Calculated properties

r2SCAN run on a-InGaZnO4 (low density, 5.53 g/cc), O vacancy holding one H (charge 0; as H on metal; the missing O was bonded to 4 In; nearest metals In at 2.1 Å, In at 2.2 Å, In at 2.6 Å, In at 2.7 Å and Ga at 3.6 Å) (remark: not checked against measurements; a learned potential made the glass; this form is never the stable one in HSE06) finished: standard deviation of the whole ESR pattern from In, Ga and H hyperfine splittings = 287.7 mT, standard deviation of the whole ESR pattern from In, Ga and H hyperfine splittings (without the nucleus that adds most) = 65.8 mT, participation ratio of the spin (as a share of a cell of about 170 atoms) = 0.044
HSE06 ΔSCF on r2SCAN+rVV10 geometries run on dried amorphous SiO2, with strained, exposed Si and 1.4 free OH per nm², C atom (in CH3; bonded to 3 H, and to Si of the surface) of reacted AlMe2Cl (split into CH3AlCl (on O) and CH3 (on Si)), coverage 0.69 per nm² (remark: not checked against measurements; one small patch, and a learned potential made the glass; the surface is metastable, as it has a lower form; other products may be lower) finished: core-level C 1s binding-energy shift (relative to C bonded to 3 H and Al in gaseous AlMe2Cl) = 0.63 eV